Simulation summary

At the r2SCAN+D3(BJ)-ATM level, a neutral missing indium atom (v_In) (site 2 of 2) in tetragonal Ga3 In4 Sb7 (I-4m2, tetragonal) (pure-element reservoirs, 28-atom supercell) shows a defect formation enthalpy ΔHf of 2.7 eV. According to LDA+SOC, a neutral Sn interstitial in Sn3Ge8Si (Cm) (36-atom cell, from the pure elements) (remark: doubtful: it includes the strain energy of another functional's geometry) has a defect formation enthalpy ΔHf of 2.0 eV. At the BEEF-vdW level, a neutral missing sulfur atom (v_S) (site 2 of 3) in monoclinic Pd1 S8 Ti4 (C2/m, monoclinic) (pure-element reservoirs, 26-atom supercell) (remark: doubtful: it includes the strain energy of another functional's geometry) shows a defect formation enthalpy ΔHf of 2.3 eV. At the PBEsol level, neutral antisite scandium on the magnesium sublattice (Sc_Mg) (site 1 of 2) in tetragonal Mg3 Pt12 Sc1 (P4/mmm, tetragonal) (pure-element reservoirs, 32-atom supercell) shows a defect formation enthalpy ΔHf of -2.1 eV. According to r2SCAN, a neutral missing gallium atom (v_Ga) (5-fold site) in tetragonal Al4 Ba2 Cu1 Ga3 (P-4m2, tetragonal) (pure-element reservoirs, 30-atom supercell) has a defect formation enthalpy ΔHf of 1.7 eV. At the r2SCAN+D3(BJ)-ATM level, a neutral missing gallium atom (v_Ga) in orthorhombic B2 Ga2 O7 Sr1 (Cmcm, orthorhombic) (pure-element reservoirs, 48-atom supercell) shows a defect formation enthalpy ΔHf of 10.4 eV. According to LDA, a neutral carbon interstitial (C_i) in trigonal magnesium carbonate (P321, trigonal) (pure-element reservoirs, 45-atom supercell) (remark: doubtful: it includes the strain energy of another functional's geometry) has a defect formation enthalpy ΔHf of 5.0 eV. According to r2SCAN, a neutral missing vanadium atom (Va_V) (6-fold site) in hexagonal C2 Si1 V3 (P63/mmc, hexagonal) (pure-element reservoirs, 48-atom supercell) has a defect formation enthalpy ΔHf of 4.6 eV. According to MACE-MPA-0 (machine-learned potential), a neutral missing aluminum atom (v_Al) (14-fold site) in trigonal Al3 Co4 Ti2 (P-3m1, trigonal) (pure-element reservoirs, 36-atom supercell) has a defect formation enthalpy ΔHf of 1.8 eV. At the r2SCAN+D3(BJ) level, a neutral missing rubidium atom (v_Rb) in hexagonal Bi1 Rb1 Sn1 (P63mc, hexagonal) (pure-element reservoirs, 24-atom supercell) shows a defect formation enthalpy ΔHf of 1.9 eV. At the r2SCAN+SOC level, a neutral missing platinum atom (v_Pt) (next to 5 Pd and 7 Pt) in orthorhombic Pd3 Pt4 (Immm, orthorhombic) (35-site supercell, μ_Pd at the Pd-rich limit) (remark: doubtful: it includes the strain energy of another functional's geometry) shows a defect formation enthalpy ΔHf of 1.0 eV. At the r2SCAN level, neutral antisite nickel on the cobalt sublattice (Ni_Co) in orthorhombic Co1 Ni2 Rb2 S4 (Fmmm, orthorhombic) (pure-element reservoirs, 36-atom supercell) shows a defect formation enthalpy ΔHf of -0.3 eV. According to rev-vdW-DF2, neutral antisite selenium on the palladium sublattice (Se_Pd) in orthorhombic Cu2 Pd1 Se4 (Imma, orthorhombic) (pure-element reservoirs, 28-atom supercell) (remark: doubtful: it includes the strain energy of another functional's geometry) has a defect formation enthalpy ΔHf of 1.4 eV. At the PBEsol level, a neutral arsenic interstitial (As_i) in tetragonal As2 Cu4 Sr1 (P42/mnm, tetragonal) (pure-element reservoirs, 28-atom supercell) shows a defect formation enthalpy ΔHf of 2.4 eV. According to SG4, a neutral missing nitrogen atom (v_N) in trigonal N1 Ti6 (P-31m, trigonal) (28-site supercell, μ_N at the N-rich limit) (remark: doubtful: it includes the strain energy of another functional's geometry) has a defect formation enthalpy ΔHf of 4.2 eV. At the OFR2 level, a neutral missing aluminum atom (v_Al) (next to 4 P) in orthorhombic Al2 Ga1 P2 Sb1 (Imm2, orthorhombic) (pure-element reservoirs, 30-atom supercell) (remark: doubtful: it includes the strain energy of another functional's geometry) shows a defect formation enthalpy ΔHf of 4.3 eV. According to r2SCAN, a neutral copper interstitial (Cu_i) in monoclinic Cu2 Sc5 (C2/c, monoclinic) (28-site supercell, μ_Cu at the Cu-rich limit) has a defect formation enthalpy ΔHf of 0.1 eV. According to r2SCAN, a neutral Zn vacancy (site 5 of 7) in MgZn7S5Se3 (Cm) (32-atom cell, from the pure elements) has a defect formation enthalpy ΔHf of 4.2 eV. According to r2SCAN, a neutral gallium interstitial (Ga_i) in monoclinic Au1 Ga5 Te8 (C2, monoclinic) (pure-element reservoirs, 56-atom supercell) (remark: doubtful) has a defect formation enthalpy ΔHf of 1.5 eV. At the r2SCAN level, a neutral Ag antisite on the Ce site in CeAgAs₂ (P4/nmm) (32 atoms per supercell, pure elements as reference) (remark: doubtful: it includes the strain energy of another functional's geometry) shows a defect formation enthalpy ΔHf of 4.6 eV. According to r2SCAN+D3(BJ)-ATM, a neutral missing zinc atom (v_Zn) (site 6 of 8) in trigonal ordered ZnSe0.5Te0.5 (P3m1, trigonal) (pure-element reservoirs, 48-atom supercell) (remark: doubtful: it includes the strain energy of another functional's geometry) has a defect formation enthalpy ΔHf of 2.3 eV. At the HSE06+D3(BJ) level, a neutral missing gallium atom (v_Ga) in trigonal Ga2 Mg2 S5 (P-3m1, trigonal) (pure-element reservoirs, 36-atom supercell) (remark: doubtful: it includes the strain energy of another functional's geometry) shows a defect formation enthalpy ΔHf of 5.7 eV. At the LDA level, a neutral missing scandium atom (v_Sc) in trigonal Ba3 O9 Sc2 W1 (P-3m1, trigonal) (pure-element reservoirs, 30-atom supercell) (remark: doubtful: it includes the strain energy of another functional's geometry) shows a defect formation enthalpy ΔHf of 14.1 eV. According to PET-OMat-S (machine-learned potential), a neutral missing lead atom (v_Pb) (site 2 of 2) in monoclinic Mg4 Pb4 S7 Se1 (C2/m, monoclinic) (pure-element reservoirs, 32-atom supercell) has a defect formation enthalpy ΔHf of 1.9 eV.